Computed values

[GGA-PBEsol] tetragonal Pt4Ni3Ga [I4/mmm, No. 139], (100) surface plane, 5.8 Å film: nearest-neighbor distance averaged over all atoms = 2.560 Å, distance between the top and bottom atomic planes of the slab = 4.208 Å, shortest interatomic distance d_min = 2.522 Å